First-principles data

## F-doped Σ5 (310)[001] symmetric tilt grain boundary in fcc Al, occupying Al lattice sites, 0.99 solutes per nm²
LAK + Landauer transport results
remark: the same calculation in r2SCAN missed its lab check on pure metals' clean boundaries; may not be converged
excess specific resistance relative to the clean boundary: 0.076 fΩ m²
ASR (area-specific resistance): 0.427 fΩ m²
mean electron reflectivity: 37.6 %
G/A (Landauer): 0.8804 ×10¹⁵ S/m²

## Cu at the Σ = 9 (221)[1-10] symmetric tilt grain boundary in fcc Ir, occupying Ir lattice sites, 1.13 solutes per nm²
PBEsol + Landauer transport results
remark: the same calculation in r2SCAN missed its lab check on pure metals' clean boundaries; may not be converged
excess specific resistance relative to the clean boundary: 0.015 fΩ m²
ASR (area-specific resistance): 0.625 fΩ m²
mean electron reflectivity: 55.2 %
G/A (Landauer): 0.8840 ×10¹⁵ S/m²

## Cl at the [1-10]-tilt Σ3 (112) coherent twin boundary in body-centered cubic W, occupying W lattice sites, 2.71 solutes per nm²
PBEsol + Landauer transport results
remark: the same calculation in r2SCAN missed its lab check on pure metals' clean boundaries; may not be converged
excess specific resistance relative to the clean boundary: 0.439 fΩ m²
ASR (area-specific resistance): 1.40 fΩ m²
mean electron reflectivity: 56.4 %
G/A (Landauer): 0.4017 ×10¹⁵ S/m²